Calculated properties

formula & space group & system & method & lowest E$_f$ (antisite pair) [eV] \\
\hline
Cs$_6$GaSb$_3$ & No. 11 & elements: metals & r²SCAN+rVV10 & 1.76 \\